DFT results

Crystal, Case, Method, Remark, Result
an extra Ni atom in amorphous GeO2, mean over cells' lowest sites, HSE06 on r2SCAN geometries, not checked against measurements; a learned potential made the glass; charge or spin leaves the guest in some cells; an electronic state is unsure; inside a band, transition level above valence band (0/-1) 5.43 eV
"In-Ga-Zn oxide (amorphous, 2:1:2 metal atomic ratio)", "Ga atom (bonded to 4 O; 3.74 Å from the defect) at an O vacancy holding one H (charge +1; as H on metal; the missing O was bonded to 2 In and 1 Zn; nearest metals In at 2.1 Å, Zn at 2.5 Å, Zn at 2.6 Å, In at 2.7 Å and Zn at 3.2 Å)", LAK on r2SCAN geometries, such values missed their lab check; a learned potential made the glass, quadrupole coupling C_Q of ⁷¹Ga 10.2 MHz